DFT results

TaV2Ru3 in P4/mmm, Mössbauer signal from 99Ru nuclei | DFT-r2SCAN | site-averaged isomer shift δIS (rel. to Ru metal) 0.08 mm/s
Nb4Ru7Ge6 in Im-3m, Mössbauer signal from 99Ru nuclei | DFT-r2SCAN | site-averaged isomer shift δIS (rel. to Ru metal) -0.30 mm/s